| compound | space group | theory | remark | result |
|---|---|---|---|---|
| W8HfRhLu14O48 | P2 | DFT-r2SCAN | the magnetic order is undecided | maximum magnetic moment on an individual atom 2.09 μ_B; net magnetization 0.04 T; energy advantage of parallel spin alignment over the best alternative arrangement -1 meV per magnetic atom |
| HfCr2InCs2Se8 | C2/m | DFT-r2SCAN | - | maximum magnetic moment on an individual atom 2.91 μ_B; net magnetization 0.00 T; Fermi-level spin polarization magnitude 0.00 %; energy advantage of parallel spin alignment over the best alternative arrangement -5 meV per magnetic atom |
| Zn8Fe17Mg | P4/m | DFT-r2SCAN | - | maximum magnetic moment on an individual atom 2.90 μ_B; net magnetization 1.61 T; Fermi-level spin polarization magnitude 42 %; energy advantage of parallel spin alignment over the best alternative arrangement 55 meV per magnetic atom |
| V19S36 | P1 | DFT-r2SCAN | - | maximum magnetic moment on an individual atom 1.73 μ_B; net magnetization 0.27 T; Fermi-level spin polarization magnitude 100 %; energy advantage of parallel spin alignment over the best alternative arrangement 7.2 meV per magnetic atom |
| alpha-Sr | - | r2SCAN+rVV10 | - | maximum magnetic moment on an individual atom 0.06 μ_B; net magnetization 0.04 T; Fermi-level spin polarization magnitude 3 %; energy advantage of parallel spin alignment over the best alternative arrangement 7.9 meV per magnetic atom |
| Y7Ir16O45(BO3) | P31m | DFT-r2SCAN | the magnetic order is undecided | maximum magnetic moment on an individual atom 0.64 μ_B; net magnetization 0.09 T; energy advantage of parallel spin alignment over the best alternative arrangement -2 meV per magnetic atom |
| Os4Mn3Si | Im-3m | DFT-r2SCAN | - | maximum magnetic moment on an individual atom 3.20 μ_B; net magnetization 1.00 T; Fermi-level spin polarization magnitude 88 %; energy advantage of parallel spin alignment over the best alternative arrangement 50 meV per magnetic atom |
| Ir2NiCo3 | Pm | DFT-r2SCAN | - | maximum magnetic moment on an individual atom 2.07 μ_B; net magnetization 1.28 T; Fermi-level spin polarization magnitude 25 %; energy advantage of parallel spin alignment over the best alternative arrangement 100 meV per magnetic atom |
| MoSc3O6 | Ia-3 | r2SCAN+U | - | maximum magnetic moment on an individual atom 1.77 μ_B; net magnetization 0.00 T; energy advantage of parallel spin alignment over the best alternative arrangement -6 meV per magnetic atom |
| Ac4Co3GaO12 | P-1 | r2SCAN+U | the magnetic order is undecided | maximum magnetic moment on an individual atom 2.90 μ_B; net magnetization 0.14 T |
| Ta2CoNiGe2 | Pmn21 | DFT-r2SCAN | - | maximum magnetic moment on an individual atom 0.85 μ_B; net magnetization 0.14 T; Fermi-level spin polarization magnitude 25 %; energy advantage of parallel spin alignment over the best alternative arrangement 18 meV per magnetic atom |
| Nb2VSe4 | P21/m | DFT-r2SCAN | - | maximum magnetic moment on an individual atom 1.89 μ_B; net magnetization 0.00 T; Fermi-level spin polarization magnitude 0.00 %; energy advantage of parallel spin alignment over the best alternative arrangement -76 meV per magnetic atom |
| Pd12RuFe3 | P4/mmm | DFT-r2SCAN | - | maximum magnetic moment on an individual atom 3.59 μ_B; net magnetization 0.85 T; Fermi-level spin polarization magnitude 49 %; energy advantage of parallel spin alignment over the best alternative arrangement 47 meV per magnetic atom |
| AlNiTa | Cmcm | DFT-r2SCAN | the magnetic order is undecided | maximum magnetic moment on an individual atom 0.29 μ_B; net magnetization 0.00 T; Fermi-level spin polarization magnitude 0.00 %; energy advantage of parallel spin alignment over the best alternative arrangement -3 meV per magnetic atom |
| Mn4Sc3HfTi8O24 | R3 | DFT-r2SCAN | the magnetic order is undecided | maximum magnetic moment on an individual atom 4.09 μ_B; net magnetization 0.40 T; Fermi-level spin polarization magnitude 100 %; energy advantage of parallel spin alignment over the best alternative arrangement 1 meV per magnetic atom |
| CrTbSi | P4/nmm | DFT-r2SCAN | 4f moments left out | maximum magnetic moment on an individual atom 3.25 μ_B; net magnetization 0.00 T; Fermi-level spin polarization magnitude 0.00 %; energy advantage of parallel spin alignment over the best alternative arrangement -310 meV per magnetic atom |
| Hg7MoAs7P6 | R3 | r2SCAN+rVV10 | the magnetic order is undecided | maximum magnetic moment on an individual atom 2.04 μ_B; net magnetization 0.07 T; energy advantage of parallel spin alignment over the best alternative arrangement 1 meV per magnetic atom |
| Ni8GaAl | P4/mmm | DFT-r2SCAN | - | maximum magnetic moment on an individual atom 0.96 μ_B; net magnetization 0.38 T; Fermi-level spin polarization magnitude 66 %; energy advantage of parallel spin alignment over the best alternative arrangement 26 meV per magnetic atom |
| Re7IrTe8Se8Cl32 | P1 | HSE06+D3 | the magnetic order is undecided | maximum magnetic moment on an individual atom 0.68 μ_B; net magnetization 0.02 T; energy advantage of parallel spin alignment over the best alternative arrangement 1 meV per magnetic atom |
| Y5Ce3O13 | R-3 | DFT-r2SCAN | the magnetic order is undecided | maximum magnetic moment on an individual atom 0.33 μ_B; net magnetization 0.04 T; energy advantage of parallel spin alignment over the best alternative arrangement 0.0 meV per magnetic atom |
| Zr6GeSi | Amm2 | DFT-r2SCAN | the magnetic order is undecided | maximum magnetic moment on an individual atom 0.10 μ_B; net magnetization 0.05 T; Fermi-level spin polarization magnitude 8 % |
| LaGd5Al6O18 | P321 | DFT-r2SCAN | the magnetic order is undecided | maximum magnetic moment on an individual atom 6.87 μ_B; net magnetization 0.26 T; energy advantage of parallel spin alignment over the best alternative arrangement -2 meV per magnetic atom |
| Fe5As4 | I4/m | DFT-r2SCAN | - | maximum magnetic moment on an individual atom 2.98 μ_B; net magnetization 1.00 T; Fermi-level spin polarization magnitude 12 %; energy advantage of parallel spin alignment over the best alternative arrangement 6 meV per magnetic atom |
| Pd4Ni | I4/m | DFT-r2SCAN | - | maximum magnetic moment on an individual atom 1.24 μ_B; net magnetization 0.40 T; Fermi-level spin polarization magnitude 75 %; energy advantage of parallel spin alignment over the best alternative arrangement 69 meV per magnetic atom |
| Sn4In2Fe4Mn2Sc | Cmmm | DFT-r2SCAN | the magnetic order is undecided | maximum magnetic moment on an individual atom 3.41 μ_B; net magnetization 0.00 T; Fermi-level spin polarization magnitude 0.00 %; energy advantage of parallel spin alignment over the best alternative arrangement -0.8 meV per magnetic atom |
| NH4CuF3 | I4/mcm | DFT-r2SCAN | - | maximum magnetic moment on an individual atom 0.72 μ_B; net magnetization 0.00 T; Fermi-level spin polarization magnitude 0.00 %; energy advantage of parallel spin alignment over the best alternative arrangement -12.5 meV per magnetic atom |
| W3VNi2Cu2O16 | P1 | DFT-r2SCAN | the magnetic order is undecided | maximum magnetic moment on an individual atom 1.64 μ_B; net magnetization 0.04 T; Fermi-level spin polarization magnitude 12 %; energy advantage of parallel spin alignment over the best alternative arrangement -21.3 meV per magnetic atom |
| CoNdSi | I4_1md | r2SCAN+rVV10 | 4f moments left out | maximum magnetic moment on an individual atom 1.16 μ_B; net magnetization 0.00 T; Fermi-level spin polarization magnitude 0.00 %; energy advantage of parallel spin alignment over the best alternative arrangement -28 meV per magnetic atom |
| Ti4O3N | Pm-3m | DFT-r2SCAN | - | maximum magnetic moment on an individual atom 0.71 μ_B; net magnetization 0.04 T; Fermi-level spin polarization magnitude 1 %; energy advantage of parallel spin alignment over the best alternative arrangement -50.3 meV per magnetic atom |
| Ag3AuRu2(SO4)6 | C2/m | DFT-r2SCAN | the magnetic order is undecided | maximum magnetic moment on an individual atom 0.86 μ_B; net magnetization 0.10 T; Fermi-level spin polarization magnitude 100 %; energy advantage of parallel spin alignment over the best alternative arrangement -1 meV per magnetic atom |
| PtCoFe2 | Fm-3m | DFT-r2SCAN | - | maximum magnetic moment on an individual atom 3.23 μ_B; net magnetization 1.99 T; Fermi-level spin polarization magnitude 75 %; energy advantage of parallel spin alignment over the best alternative arrangement 145.4 meV per magnetic atom |